Computed values

## NaAg3ZrSe3S in R3m
GAM results
effective mass of electrons: 0.32 mₑ

## Pd10Pb2BiSb in I4/mmm
DFT-PBEsol results
enthalpy of formation: -0.28 eV/atom

## NaSi5Ge in Cmc21
DFT-r2SCAN results
V/N: 19.5 Å3/atom

## CdMg3Zn2O6 in Cm
DFT-r2SCAN results
effective mass of electrons: 0.29 mₑ

## Hf3VS8 in P2/m, Ta_Hf (site 1 of 3), 1 in 6
r²SCAN+D3(BJ)-ATM results
near-Fermi-level density of states (DOS, window half-width ≈ 0.4 eV): 0.302 states/eV per atom
spin polarization near EF: 57.24 %
total spin moment per cell: 2.442 μB
largest on-site spin moment: 1.325 μB

## Rb2AgCoCl6 in P-3m1, (10-10) surface, 11.8 Å film
DFT-PBEsol results
electron affinity χ: 3.97 eV

## RuAsSe in P21
DFT (LDA) results
effective mass of electrons: 0.67 mₑ

## HfTiSe3Te in P21/m, Te_Hf[0], 24-atom cell
rVV10 results
near-Fermi-level density of states (DOS, window half-width ≈ 0.4 eV): 0.392 states/eV per atom